Computed values

| crystal | symmetry | system | theory | result |
|---|---|---|---|---|
| ordered W₀.₅Mo₀.₅S₀.₅Se₁.₅ | #11 | neutral antisite sulfur on the tungsten sublattice (S_W), 24-atom cell, from the pure elements | rVV10 | formation energy E_f 4.44 eV |
| InCuNi₂ | #119 | (1 0 0) facet, 9.3 Å film | PBEsol | computed Eg 0.00 eV |